revPBE gives Ba₂SrTiMoO₈ (R3m, rhombohedral) (remark: doubtful: it includes the strain energy of another functional's geometry) a mixing enthalpy with respect to R3m Ba₃TiMoO₈ and R3m Sr₃TiMoO₈ of 8.730 meV per atom.